Simulation summary

Compound & Space group & System & Theory & Remark & Result \\
\hline
bare Ge(001)-2×1 & - & band of the Ge-Si stretch of SiH2 bonded to C and Ge (one mode per cell) at the reacting site after the step SiH3CH3(g) → SiH2CH3* + H* (at the two atoms of one dimer (bare Ge and bare Ge)), A$_{cell}$ = 2.6 nm² & rev-vdW-DF2 & not checked against measurements; the product may have lower forms & infrared intensity per cell for polarization perpendicular to the surface 0.0 km/mol \\
H$_2$O adsorbed on the Hf/N-terminated HfN(100) surface & - & - & r²SCAN+rVV10//rev-vdW-DF2 & the same calculation in rev-vdW-DF2 missed its lab check on binding energies & Gibbs free energy change on adsorption (harmonic) at 200 °C and 10 Pa 0.16 eV; Gibbs free energy change on adsorption (harmonic) at 300 °C and 10 Pa 0.37 eV; Gibbs free energy change on adsorption (harmonic) at 400 °C and 10 Pa 0.58 eV \\
Ni(CO)$_3$* dissociation into Ni(CO)$_2$* and CO* on Ni(111) & - & - & r²SCAN+rVV10//rev-vdW-DF2 & this method puts whole depositions too far uphill & ΔE of reaction with adsorbates at infinite separation 0.09 eV \\
dissociation of adsorbed CHCHCHCH into adsorbed CHCHCH and CH on the Al-terminated Ni$_2$Al$_3$(10$\bar{1}$1) surface & - & - & RPBE//rev-vdW-DF2 & - & activation energy (E$_a$) relative to the adsorbed reactant state 0.98 eV \\
a Ge vacancy near the interface of SiO2 on Si0.5Ge0.5(001) strained to Si & - & 6.4 Å into the Si0.5Ge0.5 from interface 1, at a site bonded to 2 Ge + 2 Si & hybrid DFT (HSE06) & one site in one model; a nearby site is lower; a lower state of another sort isn't counted; this method missed its lab check & effective electron correlation energy, U_eff, of the defect in charge state 0 0.55 eV; effective electron correlation energy, U_eff, of the defect in charge state -1 0.31 eV; effective electron correlation energy, U_eff, of the defect in charge state -2 0.48 eV \\
NbSi$_2$ (niobium disilicide) & P6$_2$22, #180 & Ge$_{Nb}$ & PBEsol on r²SCAN geometries & not checked against measurements & solution energy of Ge relative to bulk Ge and bulk Nb 4.69 eV \\
hydroxylated monoclinic HfO$_2$($\bar{1}$11) surface (2.3 terminal OH/nm², 2.3 bridging OH/nm²) & - & surface Hf atom (bonded to 6 O, and to Cl of the adsorbate; 1.6 Å below the adsorbate-free surface's top heavy atom; one of 2 alike) beside intact adsorbed AlMeCl2, coverage = 0.76/nm2 & HSE06 ΔSCF on r²SCAN+rVV10 geometries & its lab check passed, but had no case like this; a bond of the surface opens; less sure for a transition metal in a compound & XPS chemical shift of Hf 4f7/2 from the substrate component 0.18 eV \\
surface reaction CH$_2$CH(ads) → C$_2$H$_2$(ads) + H(ads) on RhAl(110) (Al/Rh termination, Al precoverage 15.8 nm⁻²) & - & lateral cell area: 1.01 nm² & harmonic transition-state theory on rev-vdW-DF2 & this method missed its lab check on clean surfaces' barriers; the surface itself rearranges & base-10 logarithm of the forward reaction rate constant in s⁻¹ at 200 °C 4.5; base-10 logarithm of the forward reaction rate constant in s⁻¹ at 300 °C 6.0; base-10 logarithm of the forward reaction rate constant in s⁻¹ at 400 °C 7.1; log10 k$_b$ (s⁻¹ per site, unit coverages) at 300 °C 6.8 \\
RhSi & Pnma & C migration by the interstitial mechanism, in the slowest direction, along [010] & r²SCAN + harmonic transition-state theory & not checked against measurements & log10 diffusivity (m²/s, T = 100 °C) -23.5; log10 diffusivity (m²/s, T = 400 °C) -15.9; log10 diffusivity (m²/s, T = 800 °C) -12.4; activation energy for diffusion from the Arrhenius slope at 400 °C 1.27 eV; log10 D$_0$ (D$_0$ in m²/s, T = 400 °C) -6.4 \\
galena (lead(II) sulfide) & - & Mo$_{Pb}$, growth conditions chosen to minimise the dopant's formation energy, chemical potentials of -0.3 eV (Mo) and 0 eV (Pb) referenced to the elements & r²SCAN+rVV10 with HSE06 band edges & not checked against measurements & formation energy E$_f$ of the defect with charge +4 for a Fermi level at the top of the valence band 0.64 eV; formation energy E$_f$ of the defect with charge +3 for a Fermi level at the top of the valence band 0.70 eV; formation energy E$_f$ of the defect with charge +2 for a Fermi level at the top of the valence band 0.79 eV; formation energy E$_f$ of the defect with charge +1 for a Fermi level at the top of the valence band 0.90 eV; formation energy (E$_F$ = E$_g$/2) 1.31 eV \\
α-Al$_2$O$_3$ & R$\bar{3}$c & Al-site Bi, charge -1, spin 1/2, about C3 symmetry, nucleus: Bi with 3 O at 2.14 Å, part of the defect and with the most spin & r²SCAN on HSE06 geometries & the isotropic part lacks core polarization & isotropic ²⁰⁹Bi hyperfine coupling a -1551 MHz; b for ²⁰⁹Bi (A∥ = a + 2b) 966 MHz \\
B substituting for Si at the coincidence interface of Pnma NiSi(010) with Ta-terminated WC-type TaN(0001) & - & substituting on the most compressed Si site, one solute atom per 1.42 nm², matched at 5:19 surface cells, rotated by 7.4°, TaN strained by 3.5% and -3% & DFT (r2SCAN) & not checked against measurements; an idealized interface, with no sites tried inside the TaN & E$_{seg}$ vs. substitutional solute in bulk NiSi (E$_{seg}$ < 0: segregation favored) -0.52 eV \\